Calculated properties

At the r²SCAN level, BaAsPN4 (Cc) shows a ⟨d⟩ from the Ba site to its 7 NNs of 2.862 Å.
According to GGA-PBEsol, BaZnF5 (C2/c) has a ⟨d⟩ from the Ba site to its 7 NNs of 2.575 Å.